First-principles data

crystal, space group, system, theory, result
rutile tin dioxide, "P42/mnm, no. 136", "In_Sn–Sb_Sn center, charge +1, spin 1/2, about Cs symmetry", r2SCAN on HSE06 geometries, total indium spin population -0.01 electrons; total oxygen spin population 1.03 electrons; total antimony spin population 0.00 electrons; total tin spin population -0.03 electrons
cubic indium oxide, -, "N_O–N_O center, charge +2, spin 1, about C2 symmetry", PBEsol on HSE06 geometries, total indium spin population 0.19 electrons; total nitrogen spin population 1.54 electrons; total oxygen spin population 0.27 electrons